## molybdenum cobalt nickel silicide (Mo3CoNi2Si3) (Imm2), (100) surface plane, 7.4-Å-thick slab
r²SCAN+rVV10 results
calculated E_gap: 0.00 eV

## Rb2TeO2F4 (I4/m), (101) surface plane, 15.3-Å-thick slab
hybrid DFT (HSE06) results
calculated E_gap: 5.42 eV

## ordered Rb0.5Na0.5Mg0.75Cd0.25Bi (Fmm2)
DFT (PBEsol) results
calculated E_gap: 0.00 eV

## CaPtPdGa2 (P4/nmm), (100) surface, 4.1 Å film
DFT (LDA) results
calculated E_gap: 0.00 eV

## nickel boride (NiB) (I4_1/amd), (110) surface plane, 6.2-Å-thick slab
hybrid DFT (HSE06) results
calculated E_gap: 0.00 eV
experimental value: bulk NiB (Cmcm): band gap = 0 eV (metallic, no gap)

## HfCoSi3 (Cmmm), (100) surface, 7.6 Å film
r²SCAN+rVV10 results
calculated E_gap: 0.00 eV

## BiInSb2Te6 (Pm), ultrathin sheet, 1-layer-thick film
MGGAC results
calculated E_gap: 0.65 eV

## ordered Na0.75Li0.25HSe (P2)
hybrid DFT (HSE06) results
calculated E_gap: 3.73 eV

## Hf2ZrSiC4 (P3m1), (11-20) surface plane, 5.2-Å-thick slab
DFT (PBEsol) results
calculated E_gap: 0.51 eV

## Cs2AgAuCl4F2 (Fmmm)
HSEsol results
calculated E_gap: 2.24 eV

## bismuth telluride (Bi3Te4) (Cmmm)
DFT (r2SCAN) results
calculated E_gap: 0.00 eV

## VMoTaO6 (P-421m)
HSE12 results
remark: doubtful
calculated E_gap: 0.50 eV